First-principles data

* zinc-blende indium monophosphide, Ni_i, charge state +1, 1 unpaired electron: GGA-PBEsol (remark: its small supercell probably lowers the symmetry; from a small supercell, whose images affect the defect strongly; sensitive to a small gap between the defect's levels) spring constant for stretching between nickel and the closest phosphorus atom 4.0 eV/Å², Ni–P stretching force constant for the 2nd nearest P atom 2.2 eV/Å², Ni–P stretching force constant for the 3rd nearest P atom 2.4 eV/Å², spring constant for stretching between nickel and the closest indium atom 2.5 eV/Å², Ni–In stretching force constant for the 2nd to 3rd nearest In atoms 1.9 eV/Å²